Calculated properties

a single Ru adatom on Mo(110) with W in a quarter of its top layer by r2SCAN+rVV10 (remark: the added element's arrangement is assumed) → distance to the closest Mo atom at the transition state for the easiest surface hop 2.31 Å, height above the topmost atom of the clean surface at the saddle point of the lowest-barrier hop 1.79 Å, Bader partial charge at the lowest-barrier hop's transition state -0.54 e, adatom local spin magnetic moment, magnitude, by Hirshfeld analysis at the saddle of the minimum-barrier hop 0.00 Bohr magnetons
monoclinic HfO2 in P2_1/c, Cu interstitial defect (Cu(i)), net spin 0 μB at charge +3 and 1 μB at charge +2 by DD-r2SCAN (remark: such values missed their lab check) → vertical PL energy, conduction band electron captured by the defect at q = +3 4.53 eV
gas-phase reaction PtF → Pt + F by PBE0-D3(BJ) (remark: not checked against measurements; spin-orbit coupling is treated only roughly; a ground state's spin is unsure) → bond dissociation enthalpy (BDE) at 298 K 289.3 kJ/mol, ΔS(298 K, 1 bar) for the reaction 103 J/(mol K)
bare TiN(100), reaction [C4H9O3P]H* + RuCp2 → [C4H9O3P]Ru(C5H5)* + CpH (RuCp2 = bis(cyclopentadienyl)ruthenium) at a full inhibitor layer of butylphosphonic acid (bound by BuPO3H2 → PC4H10O3* + ½ H2; 5.6 per nm²), 1.78 nm² cell by rev-vdW-DF2//r2SCAN+rVV10 (remark: not checked against measurements; from a constrained structure, not a true saddle; its electronic state is in doubt) → energy barrier with respect to the adsorbed state 9.24 eV
SnBr3 → SnBr2 + Br (gas phase) by CCSD(T)//ωB97X-D3(BJ) (remark: not checked against measurements) → bond dissociation energy at 0 K 1.36 eV
Ru_4/β-Si3N4(10-10) with surface NH2 and NH densities of 4.5 and 4.5 nm⁻², respectively, lowest form found, unreacted with the surface by PBEsol (remark: the same calculation in r2SCAN+rVV10 missed its lab check; may include a change of the surface itself) → formation energy per atom with respect to bulk metal 3.22 eV, cohesive energy per atom of the adsorbed cluster, including its bonding to the surface, vs. free atoms (positive = bound) 4.54 eV, E_2 + E_2 − EN (adsorbed clusters, N the total number of atoms) 4.94 eV
gaseous RuCp(SiH3)(CO)2, name: dicarbonyl(cyclopentadienyl)(silyl)ruthenium by ωB97M-V without VV10//ωB97X-D3(BJ) → electric dipole moment 4.12 D
initially clean bixbyite In2O3(111) after adsorption of 3.4 HF/nm², 1.78 nm² cell by r2SCAN+rVV10 (remark: a rebuilt layer, which a real surface needn't reach) → mean QTAIM (Bader) atomic charge of added F bonded to 2 In -0.79 e, mean F-In bond length for added F bonded to 2 In 2.217 Å